Computed values

a-HfO2 surface covered with fluorine at 6.7 atoms/nm², reaction F* + MoO2Cl2 → MoO2FCl2* (bound by one of its O in the place of that F), at a gas pressure of 10 Pa, in a 1.19 nm² simulation cell / transition-state theory on optB88-vdW//r2SCAN+rVV10 (remark: r2SCAN+rVV10 missed its lab check on sticking probabilities; a lower path may exist; includes a rearrangement of the surface; one patch of a glass that a learned potential made; the product can fall back, so it assumes a further step that takes 1 s; the slab has a lower form; with estimated vibrations) / log10(r_net / s⁻¹) per site at 150 °C, competing reactions neglected: -5.0 / log10(r_net / s⁻¹) per site at 250 °C, competing reactions neglected: -6.1 / log10(r_net / s⁻¹) per site at 350 °C, competing reactions neglected: -7.3 / log10(r_net / s⁻¹) per site at 450 °C, competing reactions neglected: -8.1